{"compound": "EtSH adsorbed on bare monoclinic HfO2(001)", "system": "molecular adsorbate, areal density 0.95 nm⁻²", "method": "RPA@PBEsol//r²SCAN+rVV10", "remark": "not checked against measurements; the surface is metastable, as it has a lower form; at best metastable, as a reacted form is lower in r2SCAN+rVV10", "electronic adsorption energy ΔE_ads, exothermic negative [eV]": -1.08}
{"compound": "InCl3 adsorbed on H-terminated Si(100)-(2×1) with one H per dimer atom", "system": "molecular adsorbate, areal density 0.85 nm⁻²", "method": "ωB97M-V//r²SCAN+rVV10", "remark": "not checked against measurements; counts from the monomer, though the vapour can be largely dimers; at best metastable, as a reacted form is lower in r2SCAN+rVV10", "electronic adsorption energy ΔE_ads, exothermic negative [eV]": -0.76}
{"compound": "PH3 adsorbed at the Ni-terminated (100) face of δ-Ni2Si, with axes b < a < c", "method": "optB88-vdW//rev-vdW-DF2", "remark": "the same calculation in rev-vdW-DF2 missed its lab check", "adsorbate binding energy (negative = attractive) [eV]": -1.51}
{"compound": "iPr-dad adsorbed on Ni/Si-terminated NiSi(111)", "system": "iPr-dad: 1,4-diisopropyl-1,4-diazabutadiene", "method": "RPBE//rev-vdW-DF2", "remark": "the same calculation in rev-vdW-DF2 missed its lab check; the surface itself rearranges", "adsorbate binding energy (negative = attractive) [eV]": -1.28, "formation energy (gas-phase references: CH4, NH3, H2) [eV]": 8.32}
{"compound": "EtOH adsorbed on bare α-quartz SiO2(0001), closed by siloxane bridges", "system": "molecular adsorbate, areal density 0.70 nm⁻²", "method": "RPBE-D3//r²SCAN+rVV10", "remark": "not checked against measurements", "electronic adsorption energy ΔE_ads, exothermic negative [eV]": -0.32}
{"compound": "SiMe2Cl2 adsorbed on TiN(111), with a full layer of NH in the places of the next N", "system": "molecular adsorbate, areal density 1.08 nm⁻²", "method": "vdW-DF2", "remark": "not checked against measurements; an idealized termination", "electronic adsorption energy ΔE_ads, exothermic negative [eV]": -0.43}
{"compound": "atomic O adsorbed on bare Ni(100)", "system": "coverage 1.04 per nm²", "method": "RPBE", "remark": "the same calculation in r2SCAN+rVV10 missed its lab check", "electronic adsorption energy ΔE_ads, exothermic negative [eV]": -5.18, "adsorption energy relative to ½ O2 [eV]": -2.28}
{"compound": "Ta(NMe2)5 adsorbed on a free monolayer of WSe2", "system": "coverage 0.66 per nm², intact", "method": "HSE06-D3//r²SCAN+rVV10", "remark": "not checked against measurements", "electronic adsorption energy ΔE_ads, exothermic negative [eV]": -1.22}